Simulation summary

We ran GGA-PBEsol on AlNbO4 (#119) and found that its harmonic average of the effective mass of holes over crystal directions is 2.493 m_0, its shear modulus (VRH average) is 66.44 GPa, its polycrystalline Young's modulus (Hill) is 178.0 GPa, its second-order elastic constant C11 is 362.9 GPa and its second-order elastic constant C12 is 121.3 GPa.

When Zn4SeTe3 (#25) is calculated with r2SCAN+D4 (remark: doubtful), the harmonic average of the effective mass of holes over crystal directions is 0.253 m_0.

We ran DFT-LDA on Rb4H4TeS3 (#8) and found that its harmonic average of the effective mass of holes over crystal directions is 2.869 m_0.

We ran GAM on CuAgCdSnS4 (#82) and found that its harmonic average of the effective mass of holes over crystal directions is 0.344 m_0, its shear modulus (VRH average) is 19.73 GPa, its polycrystalline Young's modulus (Hill) is 51.86 GPa, its second-order elastic constant C11 is 64.36 GPa and its second-order elastic constant C12 is 40.81 GPa.

When InAlN2 (#156) (+1.5% uniaxial strain along [0001]) is calculated with LAK, the harmonic average of the effective mass of holes over crystal directions is 0.533 m_0, the strain-induced change in total energy is 2.716 meV per atom and the uniaxial stress σ (positive in tension) is 4.675 GPa.

We ran PBEsol+U on Cu2InGaO4 (C2/m) (remark: doubtful) and found that its harmonic average of the effective mass of holes over crystal directions is 1.829 m_0.

We ran HLE17 on CaSc2Se4 (#97) and found that its harmonic average of the effective mass of holes over crystal directions is 1.105 m_0.

We ran r²SCAN on Sr4Se3Te (#139) and found that its harmonic average of the effective mass of holes over crystal directions is 0.446 m_0.

When MgAu2GeS4 (I-4) is calculated with SG4 (remark: doubtful: the gap is so narrow that the bands may be inverted), the harmonic average of the effective mass of holes over crystal directions is 0.212 m_0.

When Cd3Hg2Zn3S8 (#156) is calculated with optB88-vdW, the harmonic average of the effective mass of holes over crystal directions is 0.354 m_0.

We ran r²SCAN on Al5P4Sb (#44) and found that its harmonic average of the effective mass of holes over crystal directions is 0.348 m_0.

We ran r2SCAN+rVV10 on In3GaTe2Se2 (#160) (remark: doubtful: the gap is so narrow that the bands may be inverted) and found that its harmonic average of the effective mass of holes over crystal directions is 0.243 m_0.

When Cs2SI3ClBr2 (Fmm2) is calculated with r²SCAN, the harmonic average of the effective mass of holes over crystal directions is 0.883 m_0, the highest zone-center phonon frequency of the computed cell is 278.9 cm-1 and the mixing energy relative to Cs2SCl4Br2 and Cs2SI4Br2 in the I4/mmm structure is 11.52 meV per atom.

When CsMgAgSe2 (#67) is calculated with r2SCAN+D3(BJ), the harmonic average of the effective mass of holes over crystal directions is 0.766 m_0.

When Pb2BiInS5 (#36) is calculated with GAM (remark: doubtful: it relaxed to a cell whose proportions differ from the given one's by over 8%), the harmonic average of the effective mass of holes over crystal directions is 1.219 m_0.

We ran DFT-LDA on PbTiF6 (#225) and found that its harmonic average of the effective mass of holes over crystal directions is 0.643 m_0, its shear modulus (VRH average) is 20.10 GPa, its polycrystalline Young's modulus (Hill) is 54.61 GPa, its second-order elastic constant C11 is 162.1 GPa and its second-order elastic constant C12 is 15.53 GPa.

We ran MS1 on SrSc2O4 (Ama2) (remark: doubtful) and found that its harmonic average of the effective mass of holes over crystal directions is 7.364 m_0.

When Tl2ZrCl4Br2 (#12) is calculated with SOGGA, the harmonic average of the effective mass of holes over crystal directions is 1.596 m_0.

When Rb2KInBr4 (#10) is calculated with r²SCAN (remark: doubtful), the harmonic average of the effective mass of holes over crystal directions is 2.020 m_0.

When K3RbBeAs2 (#160) is calculated with GGA-PBEsol (remark: doubtful), the harmonic average of the effective mass of holes over crystal directions is 2.348 m_0.

When AlRhF6 (#148) is calculated with DFT-LDA (remark: doubtful), the harmonic average of the effective mass of holes over crystal directions is 6.434 m_0.

When LuInTa2O8 (#8) is calculated with r2SCAN+D3(BJ)-ATM, the harmonic average of the effective mass of holes over crystal directions is 4.189 m_0.

We ran r2SCAN+D4 on LiCdInSe3 (Cm) (remark: doubtful) and found that its harmonic average of the effective mass of holes over crystal directions is 0.463 m_0.

We ran GGA-PBEsol on Ba4CaSe5 (#139) and found that its harmonic average of the effective mass of holes over crystal directions is 0.473 m_0, its shear modulus (VRH average) is 23.69 GPa, its polycrystalline Young's modulus (Hill) is 59.69 GPa, its second-order elastic constant C11 is 70.98 GPa and its second-order elastic constant C12 is 38.73 GPa.